- MoS2 (molybdenum sulfide), Re_Mo center in a sheet, 8.33% Re-doped: GGA-PBE vacuum work function 4.08 eV
- LiAl3, (100) film, about 10 Å thick: GGA-PBE a 4.036 Å, cell parameter along the b axis 8.039 Å, mean nearest-neighbour (NN) spacing 2.806 Å, vertical distance between the top and bottom atoms 8.728 Å
- ordered ZnS0.6Se0.4 (11-20) (R3m), t_film = 3.9 Å: SevenNet-0 (machine-learned potential) surface energy σ 0.28 J/m2
- BaCo2As2 (barium cobalt arsenide) (I4/mmm), (101) face, t_film = 11.1 Å: WC electronic DOS in a window of about ±0.2 eV centered on the Fermi energy 0.852 states/eV per atom
- B1 HfC (001), t_film = 16.3 Å: DFT-LDA vacuum work function 4.52 eV; vs experiment: HfC (Fm-3m): work function = 3.47 eV (298 K)
- YNbO4 (P21), (100) surface, 15.6 Å film: GGA-PBEsol IP 6.90 eV
- ordered Ge0.75Si0.25 (R3m), Sb_Ge center (next to 4 Ge), site fraction 1/21: GGA-PBE calculated highest occupied to lowest unoccupied eigenvalue gap 0.000 eV
- 2H-Au (0001), t_film = 12.2 Å: r²SCAN vacuum work function 5.30 eV; vs experiment: Au (Fm-3m): work function = 5.31 eV (photoelectric)
- Pb2HfTiO6 (lead hafnium titanium oxide) (P4mm), In_Pb center, site fraction 1/6: GGA-PBE net magnetic moment of the simulation cell (spin only) 1 μ_B
- Ta2NbN3 (tantalum niobium nitride) (P-62m): GGA-PBE electronic DOS in a window of about ±0.2 eV centered on the Fermi energy 0.121 states/eV per atom
- M'-DyTaO4: HSE (remark: not the ground state) net spin moment 0.83 μB/atom
- Sn4SSe5Te2 (P3m1), Bi_Te center (site 1 of 2), 16.7% Bi-doped: PBE+D3(BJ) electronic DOS in a window of about ±0.4 eV centered on the Fermi energy 0.279 states/eV per atom